Calculated properties

α-cristobalite SiO2(101) slab bearing 4.9 single silanols (≡Si-OH) per square nanometer of surface, band of the bend of CH bonded to two C and Ru (the 7th highest in wavenumber of 8 such; one mode per cell) at the reacting site after the step Ru(chd)(CO)3 → Ru(chd)(CO)2* + CO (chd = 1,3-cyclohexadiene), supercell cross-section 1.6 nm²
functional: r²SCAN+rVV10
remark: not checked against measurements; the product may have lower forms
infrared intensity (per cell, field normal to the surface): 19 km/mol